- bare Cu(111) surface, reaction Ru(tmm)(CO)3 → Ru(tmm)(CO)2* + CO* (Ru(tmm)(CO)3 = tricarbonyl(trimethylenemethane)ruthenium) at a full inhibitor layer of methanesulfonic acid (bound by MeSO3H → CH3SO3* + ½ H2; 5.4 per nm²), 1.48 nm² cell: r2SCAN+rVV10 (remark: a surface atom is drawn up, over an unknown barrier; an unconfirmed saddle; the inhibitors move aside, over an unknown barrier; the reference layer relaxed to a lower form) Bader charge of the reacting Cu atom at the transition state 0.89 e, Bader charge of the reacting Ru atom at the transition state 0.81 e, Bader charge of the reacting C atom at the transition state 1.06 e